Computed values

Compound	Symmetry	Method	Shear modulus G [GPa]	Tensile modulus [GPa]
rhombohedral Zn2FeGaTi2(PO4)6	R3, No. 146	r²SCAN+U	59	156
isoferroplatinum (FePt3)	-	DFT-PBEsol	108	284
tetragonal La4GeSe3	I4/mmm, No. 139	DFT-PBEsol	39	99
CoMoC2O4N2H8	P21/c	DFT-r2SCAN	9	23
Sc4PdTe	P21/m	DFT-r2SCAN	37	97
hexagonal ZrTiAl	P63/mmc, No. 194	DFT-r2SCAN	55	142
Sc5Au2Sb	I4/mcm	DFT-r2SCAN	34	89
γ-MoC	-	r²SCAN+rVV10	258	628
orthorhombic CaSc2S4	Pnma, No. 62	DFT-r2SCAN	41	104
tetragonal YCoC	P42/mmc, No. 131	r²SCAN+rVV10	69	178
L12 ScPt3	-	DFT-PBEsol	107	277
BaDy2O4	Pnma	DFT-r2SCAN	65	166
monoclinic Sr2TaN3	C2/c, No. 15	r²SCAN+rVV10	42	108
hexagonal Hf3GaC2	P63/mmc, No. 194	DFT-r2SCAN	130	311
ZnVB4C16N16	P-3m1	r²SCAN+rVV10	9	23
rhombohedral Pt9Ag17Sb	R3m, No. 160	DFT-r2SCAN	42	116
alpha-SrSiO3	-	DFT-r2SCAN	44	113
hexagonal Hf3AlB8	P6/mmm, No. 191	DFT (LDA)	171	416
tetragonal HfTi4N4	I4/m, No. 87	DFT-r2SCAN	139	351
rhombohedral ScSbSe3	R3m, No. 160	r²SCAN+D4	22	54
monoclinic KSmGeSe4	P21, No. 4	r²SCAN+rVV10	15	38
orthorhombic Ge3TeSe2	Cmc21, No. 36	r²SCAN+rVV10	20	48
hexagonal LaNiZn	P-62m, No. 189	DFT-r2SCAN	24	64
pyrochlore Lu2V2O7	-	DFT-r2SCAN	99	258
cubic LiBa4Ta3O12	Im-3m, No. 229	DFT-r2SCAN	90	220
orthorhombic AgPSe	Pnma, No. 62	DFT-r2SCAN	14	37
Ta2CuGa3	P63/mmc	DFT-r2SCAN	111	276
trigonal Mg3Se2S	P-3m1, No. 164	DFT-r2SCAN	49	120
orthorhombic TaRhP	Pnma, No. 62	r²SCAN+rVV10	87	235
Hf5CuSb3	P63/mcm	r²SCAN+rVV10	77	194
orthorhombic Cs2AgVS4	Fddd, No. 70	DFT-r2SCAN	7	19
Cu17Ag23	P1	DFT-r2SCAN	28	77